DFT results

PBE gives GeZn6O7 (C2/m, #12) a directionally averaged hole effective mass (harmonic mean) of 1.106 m_e.